Y4AsP2Se (space group P2/m), tellurium replacing selenium, substitution level 1/4 / PBEsol / substitution energy 1.21 eV
RbK2BiI6 (space group R3), cesium replacing potassium (site 1 of 2), substitution level 1/8 / PBEsol / substitution energy -0.15 eV
IrN2 (space group P21/c), C substituting for N (site 2 of 2), 1 in 24 / HSE06 (remark: doubtful: it includes the strain energy of another functional's geometry) / substitution energy 1.17 eV
Na2Pb2S3 (space group P-1), Sn substituting for Pb, 1 in 10 / HSE06 (remark: doubtful: it includes the strain energy of another functional's geometry) / substitution energy 0.30 eV
ordered Sn0.125Si0.875C (space group C2), nitrogen replacing carbon (site 1 of 4), substitution level 1/24 / PET-MAD-S 1.6 (machine-learned potential) (remark: doubtful: the cell isn't fully relaxed) / substitution energy -1.19 eV
TiNi4Cu (space group F-43m), molybdenum replacing titanium, substitution level 1/4 / r2SCAN / substitution energy 1.82 eV
pyrochlore indium disilicate, rhenium replacing indium, substitution level 1/8 / r²SCAN+rVV10 / substitution energy 3.64 eV
Sc2Ru3Co (space group R-3m), Fe substituting for Co, 1 in 4 / PBEsol / substitution energy 0.12 eV